{"compound": "reaction Hf(CH3)(NH2)Cp2* → Hf(NH2)Cp2* + CH3* on Hf/N-terminated HfN(100)", "method": "harmonic transition-state theory on rev-vdW-DF2", "remark": "this method missed its lab check on barriers", "log10 of the forward rate constant in s⁻¹ (200 °C)": 6.8, "log10 of the forward rate constant in s⁻¹ (300 °C)": 7.9, "log10 of the forward rate constant in s⁻¹ (400 °C)": 8.7, "log10 of the backward rate constant in s⁻¹ (300 °C, per site at unit coverages)": 3.1}
{"compound": "decomposition of adsorbed CCHCC to adsorbed CHC and adsorbed C2 on the Ir(100) surface", "method": "harmonic transition-state theory on optB88-vdW//rev-vdW-DF2", "remark": "the same calculation in rev-vdW-DF2 missed its lab check on barriers", "log10 of the forward rate constant in s⁻¹ (200 °C)": -1.3, "log10 of the forward rate constant in s⁻¹ (300 °C)": 1.3, "log10 of the forward rate constant in s⁻¹ (400 °C)": 3.2, "log10 of the backward rate constant in s⁻¹ (300 °C, per site at unit coverages)": 1.3}
{"compound": "reaction Mo(CH2CHCH2)Cp(CO)2* → Mo(CH2CCH2)Cp(CO)2* + H* on Mo(321)", "method": "harmonic transition-state theory on rev-vdW-DF2", "remark": "this method missed its lab check on barriers; an adsorbate's ring lies on the surface, and has nearly left its metal; the barrier may be too low, as DFT didn't follow the whole path; the barrier may be far too high, as the path may not begin at the reactant's lowest pose", "log10 of the forward rate constant in s⁻¹ (200 °C)": 4.5, "log10 of the forward rate constant in s⁻¹ (300 °C)": 6.1, "log10 of the forward rate constant in s⁻¹ (400 °C)": 7.1}
{"compound": "Langmuir–Hinshelwood step Ru(CO)4* + O* → Ru(CO)3* + CO2* on the (0001) surface of Ru precovered with 10.1 O per nm²", "system": "periodic surface cell of 1.59 square nanometres", "method": "harmonic transition-state theory on optB88-vdW//rev-vdW-DF2", "remark": "the same calculation in rev-vdW-DF2 missed its lab check on clean surfaces' barriers; a ligand is bound by another atom than usual; the barrier may be too high, as the path starts above the reactants' lowest state; the barrier may be too low, as DFT didn't follow the whole path; DFT didn't follow the whole path; may be too fast, as any rise to the separated fragments isn't counted", "log10 of the forward rate constant in s⁻¹ (200 °C, per site at unit coverages)": -8.1, "log10 of the forward rate constant in s⁻¹ (300 °C, per site at unit coverages)": -4.2, "log10 of the forward rate constant in s⁻¹ (400 °C, per site at unit coverages)": -1.5}